First-principles data

With r2SCAN+rVV10, we obtain for the band of the symmetric C-H stretch of CH3 bonded to Si (3 modes per cell) at the reacting site after the step Si-H* + SiMe3(NMe2) → Si-SiMe3* + HNMe2 on H-passivated 4H-SiC(0001) with one H per top-layer Si atom (lateral cell size 1.0 nm²) (remark: the product may have lower forms) a mean harmonic wavenumber weighted by IR intensity of 3010 cm^-1, a band position with Morse anharmonic correction of 2882 cm^-1 and an ω_harm (D in place of H) of 2164 cm^-1. Calculations on hydrogen interstitial (H_i) in a-In-Ga-Zn-O with In:Ga:Zn = 2:1:1 (H attached to Zn (1.69 Å) and a second Zn (1.78 Å), 2.55 Å from the closest O, charge state q = -1) with DFT (r2SCAN) (remark: a learned potential made the glass; this method's wavenumbers just missed their lab check) yield an ω_max of H (harmonic) of 1334 cm^-1 and a net Bader charge of H of -0.43 e. With DFT (r2SCAN), we obtain for an O atom (bonded to 3 Ga at 1.80 to 1.88 Å) in amorphous Ga2O3 (defect-free, melt-quenched sample 1) (remark: such values missed their lab check; a learned potential made the glass) an oxygen-17 quadrupolar coupling C_Q of 5.38 MHz and a quadrupolar asymmetry of 0.19. Calculations on the reaction MoCl5 → MoCl4* + Cl* at a full inhibitor layer of trimethylamine (bound by NMe3 → C3H8N* + ½ H2; 3.4 per nm²), less one molecule per cell, on clean (110) facet of W (lateral cell area: 1.48 nm²) with r2SCAN+rVV10 (remark: an unconfirmed saddle) yield a qB(reacting Mo, TS) from Bader charge analysis of 0.99 e and a qB(reacting Cl, TS) from Bader charge analysis of -0.65 e. Calculations on gaseous GaH(AsH3) (name: (arsine)hydridogallium) with r2SCAN-D4//ωB97X-D3(BJ) (remark: not checked against measurements) yield a vertical IP of 7.70 eV, an adiabatic ionization energy of 7.27 eV, a vertical electron affinity of 0.30 eV, an adiabatic EA of 0.48 eV and a vertical electron detachment energy of the anion of 0.52 eV. Calculations on an ordered monolayer of the thiol C18H38S (R-SH → RS* + ½ H2, R = octadecyl) on clean Ir(111) single-crystal surface (5.24 molecules/nm², 1 per cell) with rev-vdW-DF2 yield a number of gauche torsions along the tails, Ng of 0 per cell, a mean molecule–substrate bond count of 3 per molecule and an average S(molecule)–Ir(surface) bond distance of 2.54 Å. With transition-state theory on CCSD(T)//PBE0-D3(BJ), we obtain for the gas-phase reaction BiH2(tBu) → BiH + isobutane (remark: not checked against measurements; the products need a change of spin) a log10(k∞/s⁻¹) at 200 °C of -2.6, a log10(k∞/s⁻¹) at 300 °C of 0.2 and a log10(k∞/s⁻¹) at 400 °C of 2.2. Calculations on the gas-phase reaction ZrBr3 → ZrBr2 + Br with a collision-limit estimate on ωB97M-V//PBE0-D3(BJ) (remark: not checked against measurements; a ground state's spin is unsure) yield an upper bound on log10(k∞/s⁻¹) at 200 °C of -30.8, an upper bound on log10(k∞/s⁻¹) at 300 °C of -22.5 and an upper bound on log10(k∞/s⁻¹) at 400 °C of -16.6.